Computed values

- orthorhombic KTaWSi4N8 (Pmc21, No. 26): r²SCAN energy of formation -1.2 eV/atom
- rhombohedral Re3H(0001) surface (R-3c, No. 167): r²SCAN work function 4.8 eV
- CoPt3 (Pm-3m), double counting: fixed, bands: r2scan, kelvin: 600: r2SCAN+DMFT at 600 K with a fixed double counting resistivity's change with a tenth of the assumed scattering rate 57 %
- trigonal CoCu (P-3m1, No. 164): r²SCAN energy of formation 0.1 eV/atom